PET-MAD-S 1.6+D3(BJ) (machine-learned potential) run on ordered InSe0.75S0.25 in Pm, no. 6 finished: bulk modulus K = 30 GPa
vdW-DF-cx run on In3Au4Ba2Sb in P-4m2, no. 115, neutral V(Ba) defect, 30-atom cell, from the pure elements (remark: doubtful: it includes the strain energy of another functional's geometry) finished: formation energy = 4.06 eV
r2SCAN+D3(BJ) run on ordered SnS1.5Te0.5 in P1, no. 1, Cl(Te) defect (site 1 of 2), 1 in 4 finished: a = 3.760 Å, length of lattice vector b = 6.516 Å, unit cell dimension c = 12.94 Å, average bond length at the dopant site (3 nearest neighbors) = 2.797 Å, relative change in mean atomic volume = -1.525 %
HSE06+D3(BJ) run on ordered In0.75Ga0.25Se in Cm, no. 8 finished: calculated widest DOS gap near the Fermi level EF = 1.287 eV, calculated electronic gap between occupied and empty levels = 1.287 eV
r²SCAN run on rutile titania in P4_2/mnm, no. 136, Se(O) defect, 1 in 32 finished: a = 4.667 Å, unit cell dimension c = 2.979 Å, average bond length at the dopant site (3 nearest neighbors) = 2.421 Å, relative change in mean atomic volume = 3.861 %
M06-2X run on NiSO4 (nickel sulphate) in Cmcm, no. 63 (remark: not the ground state) finished: calculated widest DOS gap near the Fermi level EF = 9.533 eV, calculated electronic gap between occupied and empty levels = 9.533 eV, max. atomic spin moment ms = 1.816 Bohr magnetons [lab value: ordered moment = 2.1 μB (orthorhombic, for Ni, 4.2 K)]
r²SCAN run on Ru6NbTa2Ti3 in Fmm2, no. 42, Hf(Ti) defect (site 3 of 3), 1 in 6 finished: ΔE_sub = 0.16 eV
WC run on PbSr3Te4 in P4/mmm, no. 123, neutral V(Pb) defect, 32-atom cell, from the pure elements (remark: doubtful: it includes the strain energy of another functional's geometry) finished: formation energy = 2.82 eV